First-principles data

r2SCAN+rVV10 run on α-AlF3(01-12) with one added AlF3 unit, added Al atom (originally bonded to 5 F) carrying 1 TMEDA (TMEDA = tetramethylethylenediamine), 1.92 nm² cell finished: Bader charge of the Al atom = 2.59 e, total Bader charge of the ligands = 0.14 e, outward displacement of the Al atom = 0.65 Å, length of the Al atom's shortest bond to the surface = 1.75 Å, number of the Al atom's remaining bonds to the surface = 2
r2SCAN+rVV10 run on α-Al2O3 (0001), clean surface, top Al atom (originally bonded to 3 O) carrying 3 CH3COO (the surface has 3 H on its O atoms), 1.37 nm² surface cell (remark: a state may be metastable) finished: Bader charge of the Al atom = 2.61 e, total Bader charge of the ligands = -2.64 e, outward displacement of the Al atom = 1.15 Å, length of the Al atom's shortest bond to the surface = 1.89 Å, number of the Al atom's remaining bonds to the surface = 3
r2SCAN+rVV10 run on amorphous AlOF, top Al atom (originally bonded to 4 F and 2 O) carrying 3 C2H5 (the surface has 3 F fewer), in a rebuilt form of the surface, 1.39 nm² cell (remark: a state may be metastable; one site of one small amorphous model) finished: Bader charge of the Al atom = 2.40 e, total Bader charge of the ligands = -2.26 e, outward displacement of the Al atom = 2.24 Å, length of the Al atom's shortest bond to the surface = 1.79 Å, number of the Al atom's remaining bonds to the surface = 1